Calculated properties

tetragonal BGa2LuRu2 in P4/mmm by SevenNet-l3i5 (machine-learned potential) => bulk modulus 142 GPa
hexagonal LaPdSn in P-62m by TM => density of states within about 0.2 eV of the Fermi level 0.306 states/eV per atom
rhombohedral NaH3N3C3O3Cl in R3m, -1.5% biaxial strain in the (0001) plane by GW (G₀W₀@HSE06) => calculated band gap 8.9 eV
tetragonal Al2AsGaP2 in I-4m2, +4.5% biaxial strain in the (001) plane, other dimensions held by PET-OMAD-S (machine-learned potential) => energy relative to the unstrained cell 41.53 meV/atom, mean in-plane stress, positive in tension 6.388 GPa